{"formula": "a-SiCN:H with 39 at.% H (modeled as Si36N22C28H54)", "case": "reaction Si-C + NH3 → Si-NH2 + H-C of one molecule with one Si-C bond, attack on Si bonded to 1 N and 3 C, cleaving one typical 1.9 Å bond to C that carries 1 H and 3 Si, at 104°, 110° and 121° to that bond", "xc": "transition-state theory on r²SCAN+rVV10", "remark": "not checked against measurements; the glass is a bond-switching model; no tunnelling or back reaction", "log10 of the attempt frequency in s⁻¹ at 900 °C, including the zero-point energy factor": 13.8}